Computed values

Within r²SCAN, C on O's site next to interstitial H in monoclinic HfO2 [P21/c] (on the O site with 3 Hf neighbours at a mean 2.08 Å, net spin 0 μB at charge +1 and 1 μB at charge 0) (remark: it has rearranged away from the named sites; a lower electronic state was found; one charge is never the lowest (negative U); from an extrapolated curve; such values missed their lab check) is found to have a relaxation energy (charge 0, from the geometry of charge +1) of 3.32 eV.
Within DD-r2SCAN, Se on N's site in β-Si3N4 [P63/m] (on the N site with 3 Si neighbours at a mean 1.73 Å, net spin 0 μB at charge +1 and 1 μB at charge 0, in a metastable form at charge +1) (remark: one charge is never the lowest (negative U); such values missed their lab check) is found to have a relaxation energy (charge +1, from the geometry of charge 0) of 2.62 eV.
Within r²SCAN, interstitial Fe in alpha-quartz SiO2 [P3221] (net spin 4 μB at charge +2 and 3 μB at charge +1) (remark: such values missed their lab check) is found to have a relaxation energy (charge +2, from the geometry of charge +1) of 0.99 eV and a relaxation energy (charge +1, from the geometry of charge +2) of 1.23 eV.